Task: estimate the r2SCAN+rVV10 with HSE06 band edges result for alphaII-VO(PO4) (remark: only lower bounds).
Answer: p-type pinning energy E_pin(p) − E_VBM 1.32 eV and depth of the n-type pinning level below EC -0.88 eV

Q: What does r2SCAN+rVV10 with HSE06 band edges give for orthorhombic ordered Cd0.5Zn0.5Se (No. 31)?
A: The p-type pinning energy E_pin(p) − E_VBM is -0.45 eV and the depth of the n-type pinning level below EC is -0.40 eV.